Computed values

Task: estimate the r2SCAN+D3(BJ)-ATM result for a neutral carbon interstitial (C_i) in CHf2N (R3m, rhombohedral) (28-atom host supercell).
Answer: density of states within about 0.4 eV of the Fermi level 0.270 states/eV per atom

Task: estimate the rMS-RPBEl result for Hf2Si (I4/mcm).
Answer: density of states within about 0.4 eV of the Fermi level 0.447 states/eV per atom

Q: What does hybrid DFT (HSE06) give for a titanium-on-zirconium substitution (Ti_Zr) in RuV3Zr2 (P63/mmc, hexagonal) (1 of 12 replaced)?
A: The density of states within about 0.4 eV of the Fermi level is 0.657 states/eV per atom.

Q: What does r2SCAN+rVV10 give for Co2FeMnNi4 (P-4m2, tetragonal)?
A: The density of states within about 0.4 eV of the Fermi level is 0.689 states/eV per atom, the spin polarisation near the Fermi level is -52.89 % and the largest spin moment on one atom is 3.518 μB.

Q: What does MVS give for a neutral N vacancy in Ba2IrAgN (P4/mmm) (30-atom cell)?
A: The density of states within about 0.4 eV of the Fermi level is 0.451 states/eV per atom.

Task: estimate the BEEF-vdW result for a germanium-on-aluminum substitution (Ge_Al) (next to 3 Ag, 5 Al and 5 Cu) in AgAl5Cu2 (Cm, monoclinic) (1 of 15 replaced).
Answer: density of states within about 0.4 eV of the Fermi level 0.295 states/eV per atom

Q: What does r2SCAN+D4 give for a neutral calcium vacancy (V_Ca) in CaCu2In (Pmma, orthorhombic) (32-atom host supercell)?
A: The density of states within about 0.4 eV of the Fermi level is 0.386 states/eV per atom.

Q: What does r2SCAN-L give for MoTe4Ti (P-3m1, trigonal)?
A: The density of states within about 0.4 eV of the Fermi level is 0.339 states/eV per atom.